Computed values

## SiH3SiHSiH3 on Si-terminated tetragonal MoSi2(112) with 1.8 C6H6 nm⁻² preadsorbed, 1.65 nm² cell
rev-vdW-DF2 results
shortest Si-Si bond length at the adsorbate/surface interface: 2.38 Å
largest Si-H bond length inside the adsorbate: 1.51 Å
maximum Si–Si bond distance in the adsorbate: 2.37 Å

## SiCl2I/NiSi(010) (Ni/Si-terminated, axis convention b < a < c)
rev-vdW-DF2 results
shortest Si-Si bond length at the adsorbate/surface interface: 2.34 Å
shortest I–Ni bond length between adsorbate and surface: 2.68 Å
largest Cl-Si bond length inside the adsorbate: 2.08 Å
Si–I bond length in the adsorbate: 2.55 Å